Simulation summary

compound, space group, theory, field gradient Vzz (Cu) [×10²¹ V/m²], field gradient's asymmetry (Cu), quadrupole coupling size (Cu) [MHz], highest NQR line (Cu) [MHz], field gradient Vzz (Ni) [×10²¹ V/m²], field gradient's asymmetry (Ni)
CuNiPt2O6, Cmmm, r2SCAN+U, -21.3, 0.02, 113, 56.6, -17.3, 0.01